Computed values

At the r²SCAN level, monoclinic W2IrPt (P2/m) (superlattice with a 2 + 2 repeat) shows a DOS within ~0.4 eV of EF of 0.488 states/eV per atom.
At the MS-PBEl level, In2Te (C2/m) shows a DOS within ~0.4 eV of EF of 0.408 states/eV per atom.
At the MS-B86bl level, orthorhombic TaSi (Pnma) shows a DOS within ~0.4 eV of EF of 0.522 states/eV per atom.
At the GGA-PBEsol level, monoclinic HfLi2AgAuHg (Pc) (superlattice with a 2 + 2 repeat) shows a DOS within ~0.4 eV of EF of 0.409 states/eV per atom.
At the HSE level, NiB (Cmcm) shows a DOS within ~0.4 eV of EF of 0.196 states/eV per atom, a G_Hill of 123.2 GPa, a VRH Young's modulus of 322.4 GPa, a Poisson's ratio from the Hill-averaged bulk and shear moduli of 0.309, an aggregate compressional wave velocity VP of 7.771 km/s and a shear sound speed (polycrystalline) of 4.088 km/s.
According to rVV10, rhombohedral FeCoPt6 (R-3m) (superlattice with a 2 + 2 repeat) has a DOS within ~0.4 eV of EF of 1.197 states/eV per atom, a spin polarisation in the vicinity of the Fermi level of -36.87 %, a largest on-site spin moment of 3.229 μ_B, a magnetocrystalline anisotropy per atom (positive favours an easy axis over an easy plane) of -0.004 meV atom⁻¹, a uniaxial magnetocrystalline anisotropy constant Ku (positive for easy axis) of -0.037 MJ/m³ and an element-resolved orbital moment for the most magnetic element of 0.100 μ_B.
At the r²SCAN level, Pd2AlCu (Pmma) (2 + 2 superlattice) shows a DOS within ~0.4 eV of EF of 0.265 states/eV per atom.
At the TM level, trigonal Au2In2Bi (P3m1) shows a DOS within ~0.4 eV of EF of 0.427 states/eV per atom.